formula & space group & functional & remark & formation energy [eV per atom] \\
\hline
Ni3PtSiGe3 & Pm & r2SCAN & doubtful: it includes the strain energy of another functional's geometry & -0.37 \\
HfTi4Nb2N7 (hafnium titanium niobium nitride) & R3m & optB88-vdW & doubtful: it includes the strain energy of another functional's geometry & -1.81 \\
NbWS4 & P-6m2 & vdW-DF-cx & doubtful: it includes the strain energy of another functional's geometry & -1.27 \\
ordered Mg0.2Cd0.8Se & I-4m2 & PBEsol & - & -0.69 \\
intermetallic Au3Ag3Bi2 & Pmm2 & PBE & doubtful: it includes the strain energy of another functional's geometry & 0.14 \\
intermetallic CoPtNi2 & P2/m & PBEsol & - & -0.02 \\
Ga5InN6 (gallium indium nitride) & P-3m1 & LDA & - & -0.26 \\
Ge2ZrTiO6 & P4mm & WC & doubtful: it includes the strain energy of another functional's geometry & -2.27 \\